First-principles data

With ωB97X-D3(BJ), we obtain for the first-order saddle point on the gas-phase protolysis pathway from Ta(NH<sub>2</sub>)Cl<sub>4</sub> + NH<sub>3</sub> to Ta(NH<sub>2</sub>)<sub>2</sub>Cl<sub>3</sub> + HCl (on the singlet potential energy surface) a Ta-Cl distance (breaking bond) of 3.27 Å, a Ta-Cl Mayer bond order (breaking bond) of 0.21, a H-N distance (breaking bond) of 1.79 Å, a H-N Mayer bond order (breaking bond) of 0.10, a Ta-N distance (forming bond) of 2.04 Å and a Ta-N Mayer bond order (forming bond) of 0.98.